At the rev-vdW-DF2 level, TiSi (titanium monosilicide) [P4/mmm, no. 123] shows an electronic DOS in a window of about ±0.2 eV centered on the Fermi energy of 1.050 states/eV per atom.